Calculated properties

r2SCAN + spin-orbit coupling gives CsLiOsH6 (Cm) a valence-band spin-splitting energy of 5 meV, a valence-band linear Rashba/Dresselhaus spin-splitting coefficient of 0.07 eV Å and a conduction-band spin splitting Δ_c of 13 meV.
r2SCAN + spin-orbit coupling predicts that C13H14N2 (#2) has a valence-band spin-splitting energy of 0.00 meV, a valence-band linear Rashba/Dresselhaus spin-splitting coefficient of 0.00 eV Å, a conduction-band spin splitting Δ_c of 0.00 meV and a conduction-band spin-splitting coefficient α of 0.00 eV Å.